With r2SCAN+rVV10, we obtain for GaSnSbTe4 (space group R3m, rhombohedral) a density of 6.430 g/cm³, a mean distance to the nearest neighbour of 2.960 Å, a lattice constant a of 4.227 Å, a lattice constant c of 41.09 Å and a mean distance from the Ga site to its 6 nearest neighbours of 2.927 Å.

Calculations on Ta4ZnGeC2 (space group P-6m2, hexagonal) with DFT-r2SCAN yield a density of 12.95 g/cm³, a mean distance to the nearest neighbour of 2.325 Å, a lattice constant a of 3.183 Å, a lattice constant c of 12.95 Å and a mean distance from the Ta site to its 3 nearest neighbours of 2.185 Å.

With DFT-r2SCAN, we obtain for YInSe2 (space group R3m, rhombohedral) a density of 5.207 g/cm³, a mean distance to the nearest neighbour of 2.963 Å, a lattice constant a of 4.121 Å, a lattice constant c of 23.53 Å and a mean distance from the Y site to its 6 nearest neighbours of 2.875 Å.

With DFT-r2SCAN, we obtain for Na3Ba2CaP2As (space group Amm2, orthorhombic) a density of 3.557 g/cm³, a mean distance to the nearest neighbour of 3.042 Å, a lattice constant a of 4.590 Å, a lattice constant b of 13.40 Å, a lattice constant c of 7.904 Å and a mean distance from the As site to its 9 nearest neighbours of 3.084 Å.